First-principles data

r2SCAN+rVV10 predicts that C₁₆H₂₀Gd₂O₂₀S₂ [#2] has a Vzz(Gd) of 10.6 ×10²¹ V/m², an asymmetry parameter of the electric field gradient at Gd of 0.61, a size of the Gd NMR quadrupolar coupling CQ of 324 MHz, a highest Gd NQR frequency of 172 MHz, a Vzz(S) of -1.56 ×10²¹ V/m² and an asymmetry parameter of the electric field gradient at S of 0.52.
r2SCAN+U predicts that FeCoFrF₆ [#74] has a Vzz(Fe) of 4.37 ×10²¹ V/m² and an asymmetry parameter of the electric field gradient at Fe of 0.15.